DFT results

We ran RPBE//rev-vdW-DF2 on Ru(Me-amd)2(CO)2 adsorbed on Ru(10-15) precovered with 5.9 Al per nm² (1.69 nm² cell, Me-amd: N,N'-dimethylacetamidinate) (remark: the same calculation in rev-vdW-DF2 missed its lab check on clean surfaces; an adsorbed state may be short-lived; the clean surface was searched harder than the layer; it binds differently on the clean surface) and found that its change in adsorption energy relative to the clean surface (positive = weaker binding) is 0.84 eV.